Computed values

crystal & system & method & remark & base-10 logarithm of the per-bond Eyring rate in s⁻¹ at 80 °C and an etchant concentration of 1 mol L⁻¹ \\
\hline
the aqueous cleavage of the Ge-Ge bond of Ge(OH)3-GeH3 (a cluster model of germanium) by water (helped by NH3) & 3 further explicit waters, etchant at 1 mol/L, associative path & LC-ωPBE-D3(BJ)/SMD//B3LYP-D4 & this method missed its lab check; the change with temperature is unreliable; ωB97M-V's barriers for Ge and SiGe are far above those from measured etch rates & -6.0 \\